r2SCAN on r2SCAN+rVV10 geometries run on clean Co(0001) surface, adsorbed product of the step TiCl3* → TiCl2* + Cl* (earlier: TiCl4 dissociates at its bond to Cl), coverage 1.19 per nm² (remark: the product may have lower forms) finished: Φ (with adsorbate) = 4.88 eV
rev-vdW-DF2 run on amorphous InGaZnO4 with 6.9 OH per nm², band of the Si-H stretch of SiH2 bonded to N and O (the higher in wavenumber of 2 such; one mode per cell) at the reacting site before the step O-SiH2(NEt2)* + H2O → O-SiH2(OH)* + HNEt2 (earlier: SiH2(NEt2)2 binds at O-H and loses NEt2 as HNEt2), 1.2 nm² cell (remark: such values missed their lab check in r2SCAN+rVV10; one small patch, and a learned potential made the glass) finished: harmonic wavenumber = 2131 cm-1
r2SCAN on HSE06 geometries run on zincblende boron nitride, complex formed by a missing B atom and an interstitial H atom, charge +1, spin 3/2, about C3v symmetry, nucleus: B with 4 N at 1.55 to 1.56 Å, 3.12 Å from the atom with the most spin, mean of 3 alike (remark: a state with opposed spins is lower; not HSE06's ground state; in a test radical the isotropic part was over 25% off the all-electron value) finished: isotropic component of the boron-11 hyperfine interaction = -1.30 MHz, dipolar hyperfine coupling T of ¹¹B (A∥ = a_iso + 2T) = 0.44 MHz
RPBE ΔSCF on r2SCAN+rVV10 geometries run on bare Pd(111), surface Pd atom (bonded to 9 Pd, and to Si of the adsorbate; 0.1 Å above the adsorbate-free surface's top heavy atom; Pd-Pd 2.73 to 2.80 Å, Pd-adsorbate Si 2.61 Å) beside reacted SiH2Cl2 (split into Cl2Si (on Pd) and 2 × H (on Pd)), coverage 0.95 per nm² (remark: its lab check passed, but had no case like this; other products may be lower) finished: BE(Pd 3d5/2) relative to the Fermi edge with single-line experimental calibration = 335.08 eV, ΔE_B(Pd 3d5/2) relative to the substrate line = -0.01 eV
PBEsol on HSE06 geometries run on HfSiO4 (I41/amd), Si on Hf's site next to Si on Hf's site, charge -1, spin 1/2, about C1 symmetry, nucleus: Hf with 8 O at 2.06 to 2.31 Å, 3.19 Å from the atom with the most spin (remark: this charge is never the stable one; the isotropic part lacks core polarization) finished: isotropic component of the ¹⁷⁷Hf hyperfine tensor = 1.90 MHz, ¹⁷⁷Hf dipolar HFC A_dip (A∥ = A_iso + 2A_dip) = 0.18 MHz
r²SCAN run on a-In-Zn-O (cation ratio In:Zn = 2:1), O atom (bonded to 2 In and 2 Zn; to 2 In and 1 Zn without the defect; 1.58 Å from the defect) at an O vacancy (charge +2; the missing O was bonded to 2 In and 1 Zn; nearest metals Zn at 1.5 Å, In at 2.1 Å, Zn at 2.7 Å, In at 2.9 Å and Zn at 3.1 Å) (remark: not checked against measurements; a learned potential made the glass; without the cell's charged background, about 0.2 eV higher per unit of positive charge; with the core hole its sign may differ) finished: initial-state contribution to the O 1s binding energy shift from the average over O atoms in the defect-free film = -0.22 eV, initial-state chemical shift of the O 1s XPS binding energy from the same atom's defect-free value = -0.06 eV
ωB97M-V/C-PCM//B3LYP-D4 run on low-k OSG Si-O scission by OH⁻(aq) with N(CH₃)₄⁺(aq) (cluster model Si(OSiH₃)(CH₃)₂-OSiH₃), 3 further explicit waters, etchant at 1 mol/L, its parts already together, associative path (remark: this method missed its lab check; the change with temperature is unreliable) finished: log10 of the per-bond transition state theory rate in s⁻¹ at 80 °C with 1 M preformed etchant complex = 3.3
RPBE run on Mn substituting for Al at the Σ5 (210)[001] symmetric tilt grain boundary in NiAl with the CsCl structure, one solute atom per 0.73 nm² (remark: not checked against measurements) finished: segregation energy at the most stable site, relative to a substitutional site in bulk NiAl (negative = favorable segregation) = -0.30 eV
HSE06 on r2SCAN geometries run on amorphous In-Ga-Zn-O (In:Ga:Zn = 1:3:6), Zn atom (bonded to 4 O at 1.96 to 2.07 Å) (the lower in coupling of 2 such), defect-free, quenched sample 8 (remark: such values missed their lab check; a learned potential made the glass) finished: ⁶⁷Zn quadrupolar coupling constant C_Q = -15.6 MHz
r2SCAN on HSE06 geometries run on rutile titanium(IV) oxide, complex formed by Mg at the Ti position and a missing O atom, charge +1, spin 1/2, about C1 symmetry, nucleus: Ti with 5 O at 1.75 to 1.99 Å, 1.99 Å from the atom with the most spin (remark: this charge is never the stable one) finished: ⁴⁷Ti QCC = 55.2 MHz, spin density integrated over the atom's Voronoi cell = -0.033 electrons
rev-vdW-DF2 run on CH₃ adsorbate on the Rh(211) slab with a pre-existing adlayer of 1.7 Cp rings/nm², 1.78 nm² cell (remark: this method missed its lab check on clean surfaces; the search may have missed a lower arrangement of the layer) finished: adsorption energy, with more negative values meaning stronger binding = -2.38 eV
r²SCAN run on titanium disilicide (TiSi₂) (Fddd), free-standing 0.87 nm thick (111) film, with a the shortest axis and c the longest, 14 atomic layers, both faces Si-terminated and cut 0.28 Å above the next Si layer, with 4.4 N atoms/nm² adsorbed in an ordered layer on the top face (remark: this method missed its lab check on elements' work functions) finished: (Φ_top + Φ_bottom)/2 = 4.90 eV
HSE06 + one-dimensional multiphonon theory run on baddeleyite (zirconium(IV) oxide), Ti at the Zr position, net spin 1 μB at charge -1 and 2 μB at charge -2 (remark: such values missed their lab check badly, and real capture can be far faster) finished: electron trapping cross-section at 300 K, direct multiphonon mechanism, trap charge -1 before capture = 5.7e-18 cm², electron trapping cross-section at 150 K, direct multiphonon mechanism, trap charge -1 before capture = 5.5e-19 cm², electron trapping cross-section at 450 K, direct multiphonon mechanism, trap charge -1 before capture = 2.3e-17 cm², direct multiphonon rate coefficient for electron capture at T = 300 K into the defect with initial charge q = -1 = 3.8e-11 cm³/s, thermal activation energy of σ_n near 300 K, electron capture at q = -1 = 0.09 eV
HSE run on Al₇BN₈ (Cm), interstitial Ni atom, an ordered alloy (remark: a lower state may be missing; less sure for a partly filled d or f shell; a charge may not be stable; the carriers may be the host's own; the host's gap may be too narrow; this method missed its lab check) finished: trap level E_t − E_v (0/2-) = 4.77 eV, trap depth E_c − E_t (0/2-) = 0.27 eV
harmonic transition-state theory on r2SCAN+rVV10//rev-vdW-DF2 run on the reaction HCOOH* → COOH* + H* on Ru(0001) precovered with 5.9 O per nm², 1.02 nm² cell (remark: the same calculation in rev-vdW-DF2 missed its lab check on clean surfaces' barriers; the barrier may be too high, as the path starts above the reactants' lowest state; any barrier to entering the layer is left out) finished: log10 of the reactive uptake coefficient at 300 °C, excluding site blocking by the layer = -0.3
TASK on r2SCAN geometries run on GaSb:C (F-43m, [C] = 1.1×10²¹ cm⁻³, 6.25% of the Sb sublattice), periodic array of neutral dopants, at the undoped r2SCAN+rVV10 lattice, no spin-orbit coupling (remark: not checked against measurements) finished: v_doped/v_undoped (band velocity at the Fermi surface, supercell folding corrected) = 0.94, spectral weight retained by the unfolded band at E_F = 86 %, C contribution to the band at the Fermi level = 1.2 %, fraction of the band on the replaced host atom prior to doping, at the Fermi surface = 4.8 %